Calculated properties

At the DFT (PBE) level, Ti2MnFe in #123 (+0.75% biaxial strain in the (001) plane) (remark: without LO-TO splitting) shows a top optical phonon of 342 cm⁻¹.

According to DFT (PBEsol), CaGa2 in P6/mmm (started as P-3m1) (remark: doubtful) has a lattice constant a of 4.330 Å and a shortest distance from Ga to another atom of 2.500 Å. Experiment gives it a = 4.323, c = 4.323 Å (AlB2 type).

At the PET-MAD-S 1.6 (machine-learned potential) level, indium arsenide in #194 shows a bulk modulus of 67 GPa. Measurements on InAs (F-43m) find a bulk modulus of 61 GPa.

According to DFT (PBEsol), Si2GeO6 in #5 has a calculated band gap of 4.50 eV.